Computed values

scalar-relativistic CCSD(T) run on an isolated pair of neutral Br and Au atoms, lowest electronic state found, classical scattering by the repulsive part of the potential, by centre-of-mass energy (remark: not checked against measurements) finished: σMT(E = 100 eV) = 4.93 Å², σMT(E = 300 eV) = 3.25 Å²
HSE06 on r2SCAN+rVV10 geometries run on calcium and tantalum co-doped zinc blende AlN, 33.3 at.% Ca and 16.7 at.% Ta on the cation sublattice, σ = 0, single SQS configuration, Al24Ca16Ta8N48 (remark: this method missed its lab check) finished: computed electronic band gap (counting any defect levels) = 1.97 eV
ωB97M-V//ωB97X-D3(BJ) run on gaseous Ti(SH)3, name: tris(sulfanyl)titanium finished: positive-ion energy change on relaxing from the neutral's geometry = -0.40 eV, anion relaxation energy (E_relaxed − E_neutral geometry) = -0.47 eV
PBEsol on rescaled r2SCAN geometries run on RhAl (rhodium aluminide) (space group Pm-3m), chlorine in an interstitial position, p(HCl) = p(H2) = 1 bar, assuming no compound formation (remark: not checked against measurements; the small cell strains the interstitial, raising its energy) finished: log10 of the chlorine solubility (atoms per host atom) at 100 °C = -107.8, log10 of the chlorine solubility (atoms per host atom) at 400 °C = -61.8, log10 of the chlorine solubility (atoms per host atom) at 800 °C = -40.4